Crystal  Symmetry  System  Theory  Remark  Result
adsorbate-free cubic-phase TaN(100) with structural distortion  -  C atom (bonded to 3 H and C; one of 4 alike) of intact adsorbed SiH3(NiPr2), adsorbed at an areal density of 0.65/nm²  r2SCAN ΔSCF on r2SCAN+rVV10 geometries  not checked against measurements; the thin slab distorts; the surface is metastable, as it has a lower form; the slab is probably too thin, so it may be 0.4 eV off; at best metastable, as a reacted form is lower; the hole is probably overscreened in this small cell  core-level C 1s binding-energy shift (relative to C bonded to 3 H and C in gaseous SiH3(NiPr2), after adding the adsorbate-free surface's work function) -1.35 eV; final-state (screening) part of the C 1s shift (relative to C bonded to 3 H and C in gaseous SiH3(NiPr2), after adding the adsorbate-free surface's work function) -1.64 eV
NbC  #225  migration of the palladium interstitial  r2SCAN  -  Bader charge of Pd (at the transition state) -0.24 e; magnetic moment of Pd (at the transition state) 0 μB; relaxation volume (at the transition state) 24.6 Å³; shortest Pd-C distance (at the transition state) 1.96 Å; shortest Pd-Nb distance (at the transition state) 2.25 Å
amorphous In-Ga oxide (In:Ga = 1:5)  -  In atom (bonded to 5 O; 3.49 Å from the defect) at interstitial H (charge -1; as H on metal; nearest metals Ga at 1.5 Å, Ga at 3.0 Å, Ga at 3.0 Å, Ga at 3.2 Å and Ga at 3.3 Å)  LAK on r2SCAN geometries  such values missed their lab check, which had only other elements; a learned potential made the glass; usually not the lowest form at this charge; the sign means little, as η is near 1  quadrupole coupling C_Q of ¹¹⁵In 213 MHz
H/Ge(001)-(2×1)  -  reaction GeH3SiH3(g) + H* → SiH3* + GeH4(g) (exchange with a surface group; the molecule's Si atom gives one of its own H atoms to the leaving group, and takes the surface's) at a surface Ge atom, cell cross-section 2.56 nm² parallel to the surface  transition-state theory on rev-vdW-DF2//r2SCAN+rVV10  not checked against measurements; a higher saddle may lie on the way; a lower path may exist  log10 of the rate of crossing the barrier in s⁻¹ (from the gas at 1 Torr, per free site, 300 °C) -14.2; log10 of the rate of crossing the barrier in s⁻¹ (from the gas at 1 Torr, per free site, 400 °C) -11.7; log10 of the rate of crossing the barrier in s⁻¹ (from the gas at 1 Torr, per free site, 500 °C) -9.7; log10 of the rate constant of crossing the barrier in s⁻¹ (from the adsorbed state, 300 °C) -5.6; log10 of the rate constant of crossing the barrier in s⁻¹ (from the adsorbed state, 400 °C) -2.8; log10 of the rate constant of crossing the barrier in s⁻¹ (from the adsorbed state, 500 °C) -0.6
alpha-Al2O3  -  (Ca_Al + Hf_Al) complex, charge -1, spin 1/2, about C3 symmetry, nucleus: Al with 6 O at 1.81 to 2.01 Å, 2.9 Å from the atom with the most spin, mean of 3 alike  PBEsol on HSE06 geometries  -  quadrupole coupling eQVzz/h of ²⁷Al 4.39 MHz; net spin on the atom (in its Voronoi cell) 0.004 electrons
reaction AlH3(N(CH3)3)* → AlH3* + N(CH3)3* on Al-terminated γ-TiAl(110) precovered with 17.5 Al per nm²  -  1.37 nm² of surface per periodic cell  optB88-vdW//rev-vdW-DF2  the same calculation in rev-vdW-DF2 missed its lab check on clean surfaces' barriers  activation barrier from the adsorbed reactant 0.90 eV; energy of the transition state relative to the gas-phase reactant -0.39 eV; energy of the transition state less that on the clean surface, both relative to the gas 0.46 eV
transition structure for gas-phase silyl-group transfer between MoCl4 and Si2Cl6 to form Mo(SiCl3)Cl3 and SiCl4  -  on the triplet surface  ωB97X-D3(BJ)  -  Si-Cl distance (forming bond) 2.77 Å; Si-Cl Mayer bond order (forming bond) 0.20
hexagonal La2O3  -  Ge_La center, charge 0, spin 1/2, about C3v symmetry, nucleus: O with 1 Ge at 1.93 Å and 3 La at 2.51 to 2.56 Å, 1.93 Å from the atom with the most spin, mean of 3 alike  HSE06  this charge is never the stable one  principal ¹⁷O hyperfine value (smallest in size) -80.5 MHz; principal ¹⁷O hyperfine value (middle in size) -81.0 MHz; principal ¹⁷O hyperfine value (largest in size) -141 MHz; core-polarization part of the isotropic ¹⁷O hyperfine coupling 15.8 MHz
OsAl  Pm-3m  I trapped at a vacancy of Os  r2SCAN  not checked against measurements; the lowest interstitial has a host atom off its site, which may take a high barrier to reach; the small cell strains the interstitial, raising its energy  log10 of the vacancies per host atom needed to trap half of the I (100 °C) -100.6; log10 of the vacancies per host atom needed to trap half of the I (400 °C) -55.7; log10 of the vacancies per host atom needed to trap half of the I (800 °C) -34.9
MgZn7Se8  #216  C_i center, chemically ordered alloy  DD-RSH-CAM  a lower state may be missing; this method missed its lab check on levels  zero phonon line (electron capture at charge +1) 1.86 eV; relaxation energy (electron capture at charge +1) 0.54 eV; mean phonon energy (electron capture at charge +1) 50 meV; lower bound on the Huang Rhys factor (electron capture at charge +1) 10.8; classical barrier to nonradiative capture (electron capture at charge +1) 0.80 eV; emission peak if radiative (electron capture at charge +1) 1.32 eV
Si–N bond cleavage in water of the SiON model cluster Si(OSiH3)2(NH2)–NHSiH3 by HF2⁻ accompanied by NH4⁺  -  3 extra explicit H2O, [preassociated etchant] = 1 M, associative mechanism  ωB97M-V/SMD//B3LYP-D4  this method missed its lab check; the change with temperature is unreliable; probably overstates the barrier, as another protonated group would leave first; ωB97M-V's Si-N barriers are far below those from measured etch rates  Gibbs energy barrier at 80 °C (largest rise from the reactants or any minimum reached first) 40.2 kJ/mol; log10 of the Eyring rate per bond in s⁻¹ (80 °C, 1 mol/L of preassociated etchant) 6.9
the aqueous equilibrium [Sb(OH)6]⁻ + C4H6O6 ⇌ [Sb(C4H4O6)(OH)4]⁻ + 2 H2O  -  ligand, in any protonation state: L-tartrate  ωB97M-V/C-PCM//B3LYP-D4 with no outer waters  not checked against measurements, and ωB97M-V/SMD's mean absolute error on binding constants is 9.3 log units  log10 of the equilibrium constant at 25 °C 10.7
4H-SiC  -  (P_Si + V_C) complex, polytype 4H, total charge Q = +2, local symmetry C_3v  HSE06 at r2SCAN's lattice  -  mean distance from P to 3 C neighbours (for the defect's P) 1.814 Å
tetragonal SrTiO3  -  Co_Ti center, net magnetization 2 μB (q = +1), 1 μB (q = 0)  DD-r2SCAN  the same atoms are lower as another defect; the spin is unsure; depends on the cell's size; may include a distortion of the host itself  mass-weighted displacement ΔQ between the charge states (+1/0) 2.03 amu^½ Å; largest displacement of an atom between the charge states (+1/0) 0.15 Å
RuSi  #221  under equibiaxial tensile strain in the (111) plane, relaxed along the normal  r2SCAN  past the first instability in r2SCAN  volume change (at 6% biaxial strain) 7.1 %; volume change (at 8% biaxial strain) 10.3 %; volume change (at 10% biaxial strain) 13.6 %; volume change (at 12% biaxial strain) 17.1 %; volume change (at 14% biaxial strain) 20.8 %; volume change (at 16% biaxial strain) 24.6 %
InP  #216  Li interstitial at the P-core Lomer dislocation, Burgers vector 1/2⟨110⟩, line along ⟨110⟩, glide plane (001), core structure: 5/7 ring, one defect per 16.7 Å of line  r2SCAN  the crystal between the cell's cores is strongly sheared  distance from Li to its nearest atom (at the core, charge +1) 2.44 Å; Löwdin charge of Li (at the core, charge +1) 0.74 e; distance of its best site from the core's centre (charge +1) 9.1 Å; excess Voronoi volume of its best site in the clean core (charge +1) 1.6 %
amorphous In-Zn oxide (In:Zn = 2:1)  -  Zn atom (bonded to 5 O at 2.03 to 2.25 Å) (the higher in coupling of 2 such), defect-free, quenched sample 5  r2SCAN with semicore states  such values missed their lab check; a learned potential made the glass  quadrupole coupling C_Q of ⁶⁷Zn 20.9 MHz
Si0.5Ge0.5(100) with Si–OH and Ge–H on every dimer, alternating sides along the dimer row  -  C atom (in C8H25N4Zr; bonded to 3 H and N; one of 8 alike) of reacted Zr(NMe2)4 (turned into C8H25N4Zr (with H from the slab, on O)), adsorbed at an areal density of 0.82/nm²  PBEsol ΔSCF on r2SCAN+rVV10 geometries  not checked against measurements; one random arrangement of the alloy; other products may be lower  core-level C 1s binding-energy shift (relative to C bonded to 3 H and N in gaseous Zr(NMe2)4, a mean over 8 such atoms) -0.62 eV
rutile SnO2  P42/mnm  Ga on Sn's site next to a vacancy of O, charge +2, spin 1/2, about Cs symmetry, nucleus: Sn with 6 O at 2.02 to 2.20 Å, 2.2 Å from the atom with the most spin  HSE06  the isotropic part lacks core polarization  isotropic ¹¹⁹Sn hyperfine coupling a 118 MHz; axial ¹¹⁹Sn hyperfine coupling b (A∥ = a + 2b) 6.20 MHz
a-In–Ga–Zn–O with cation ratio In:Ga:Zn = 2:1:1  -  Ga atom (neighbours O at 1.83, 1.83 and 1.91 Å; nearest metal In at 2.97 Å; 1.81 Å from the defect) with the most spin in its sphere at an O vacancy with one H 3.2 Å away (charge 0; as H on metal; the missing O was bonded to 2 Ga and 1 Zn; the metals nearest to the vacant site are Ga at 1.8 Å, In at 1.9 Å, Zn at 1.9 Å, Ga at 3.2 Å and Ga at 3.3 Å)  LAK on r2SCAN geometries  a learned potential made the glass; this form is never the stable one in HSE06  net s spin on the atom (in its PAW sphere) 0.090 electrons; net p spin on the atom (in its PAW sphere) 0.101 electrons; net d spin on the atom (in its PAW sphere) 0.006 electrons
atomic Si on the Al/Ru-terminated RuAl(110) surface  -  1.3 Si atoms/nm², most stable site  rev-vdW-DF2  -  largest displacement of a host atom 0.09 Å; strain energy of the host lattice 0.08 eV
alpha-quartz SiO2  #154  (Al_Si + Hf_Si) complex, charge 0, spin 1/2, about C1 symmetry, nucleus: O with 1 Si at 1.62 Å and 1 Al at 1.73 Å, 2.38 Å from the atom with the most spin  PBEsol on HSE06 geometries  HSE06, which gave the structure, may spread the hole too far  isotropic ¹⁷O hyperfine coupling a -20.9 MHz; axial ¹⁷O hyperfine coupling b (A∥ = a + 2b) -47.1 MHz; quadrupole coupling eQVzz/h of ¹⁷O 3.95 MHz; net spin on the atom (in its Voronoi cell) 0.298 electrons
HfO2  P42/nmc  Ir on Hf's site  r2SCAN  the spin is unsure  unpaired electrons (charge -1) 0.0; unpaired electrons (charge -3) 0.0
breaking of the In-As bond in a cluster model of InAs, In(OH)2(H2O)-AsH2, on reaction with OH⁻ in the aqueous phase  -  +6 explicit H2O, [etchant] = 1 mol/L, alternative to the lowest-barrier path, hydrolytic  PBE0-D3(BJ)/SMD//B3LYP-D4  this method missed its lab check; the vibrations don't confirm a saddle; the metal has fewer neighbors than in many solids, so may react far more easily than its film; the metal may hold too few waters; ωB97M-V's barriers on metals are below measured ones  Gibbs energy barrier at 25 °C (largest rise from the reactants or any minimum reached first) 120.9 kJ/mol